According to ωB97M-V/SMD//B3LYP-D4 with no outer waters, the complex ion [Ir(NH3)6]⁴⁺ dissolved in water (octahedral, spin multiplicity 2) has a lowest Wiberg bond order from Ir to ammonia of 0.47 and a highest Wiberg bond order from Ir to ammonia of 0.48.

According to ωB97M-V/SMD//B3LYP-D4 with no outer waters, the complex ion [Ir(NH3)2(H2O)4]⁴⁺ dissolved in water (octahedral, spin multiplicity 2) has a lowest Wiberg bond order from Ir to ammonia of 0.57, a highest Wiberg bond order from Ir to ammonia of 0.58, a minimum Ir–water Wiberg bond order of 0.34 and a maximum Ir–OH₂ Wiberg bond index of 0.54.

According to ωB97M-V/SMD//B3LYP-D4 with no outer waters, [Ir(NH3)4(H2O)2]³⁺ dissolved in water (octahedral, spin multiplicity 1) has a lowest Wiberg bond order from Ir to ammonia of 0.44, a highest Wiberg bond order from Ir to ammonia of 0.53 and a Wiberg bond index (WBI) of the Ir–water bond of 0.30.